DFT results

crystal; space group; method; remark; result
NaLiGa2Cl8; I-4m2, no. 119; r2SCAN+rVV10; -; "in-plane (ab) hole effective mass 4.8 m₀; hole effective mass along [001] 3.8 m₀"
Mg7Ag2Zn2; Imm2, no. 44; r2SCAN; -; "average Bader volume per Mg atom 8.4 Å3; average Bader volume per Ag atom 40.4 Å3; average Bader volume per Zn atom 39.6 Å3"
perovskite RbVF3; -; r2SCAN+U; -; net spin moment 0.0 μB per atom
Li2MnHf2Se6; C2/m, no. 12; HSE06; -; calculated band-gap energy 1.8 eV
Ti2Nb4Ge3C3; C2/c, no. 15; r2SCAN; -; "Fermi-level DOS projected onto Ti 3d orbitals (per eV per Ti atom) 0.86; Fermi-level DOS projected onto Nb 4d orbitals (per eV per Nb atom) 0.72; Fermi-level DOS projected onto Ge 4s orbitals (per eV per Ge atom) 0.025; Fermi-level DOS projected onto Ge 4p orbitals (per eV per Ge atom) 0.27; Fermi-level DOS projected onto C 2p orbitals (per eV per C atom) 0.071"
Na3CrV2S6; C2/m, no. 12; r2SCAN; -; "shortest Cr–S distance 2.43 Å; shortest V–S distance 2.44 Å; shortest Na–S distance 2.82 Å"
Y3Mg3Ag2Al; P-62m, no. 189; r2SCAN; -; "ratio of absorption cross-section to particle volume for a small sphere suspended in water at wavelengths of 400 to 700 nm 22 μm²/μm³; ratio of absorption cross-section to particle volume for a small sphere suspended in water at wavelengths of 700 to 1350 nm 5.4 μm²/μm³"
MgNiRuP2; I-4m2, no. 119; r2SCAN; -; formation energy per atom -0.6 eV/atom
La2Ni3AuGe4; P-4m2; r2SCAN; -; "intensity reflection coefficient at 450 nm 42 %; intensity reflection coefficient at 550 nm 48 %; intensity reflection coefficient at 633 nm 46 %; intensity reflection coefficient at 650 nm 46 %"
VW3B4; Pmm2; r2SCAN; metallic, and in good metals electrons carry most of the heat; "ratio of bulk modulus to shear modulus 1.57; longitudinal acoustic velocity 6.88 km s⁻¹; shear sound velocity 4.04 km s⁻¹; Debye-averaged speed of sound 4.48 km s⁻¹; Debye temperature 618 K; minimal lattice thermal conductivity (k_min) 1.8 W m⁻¹ K⁻¹"
OsP3O9; P-1; r2SCAN; -; magnitude of the spin contribution to the osmium magnetic moment in the presence of SOC 0.51 μB
SrPtSb2; P2_1/m, no. 11; r2SCAN+rVV10; -; DOS at the Fermi level (SOC included) 0.30 per eV per atom
Ag6Zn5In; Cmmm, no. 65; r2SCAN; -; density 9.27 g/cm^3
Zr3Ti2Zn3; Immm; r2SCAN; -; "average Bader volume per Zr atom 18.0 Å3; average Bader volume per Ti atom 15.4 Å3; average Bader volume per Zn atom 20.4 Å3"
MgRhIn; P4_2/mmc, no. 131; r2SCAN; -; "unscreened intraband plasma energy 6.05 eV; minimum unscreened ħω_p over polarizations 4.33 eV; position of the lowest plasmon resonance 12.45 eV; Q_LSP (−ε′/ε″) at 633 nm 0.45; solar absorptance at zero transmittance 39 %; visible transmittance T_vis at a film thickness of 10 nm 52 %"
C4H12Cl2PdS2; P2_1/c, no. 14; HSE06; -; "calculated minimum direct band gap 3.63 eV; calculated band gap in the presence of spin-orbit coupling 3.54 eV"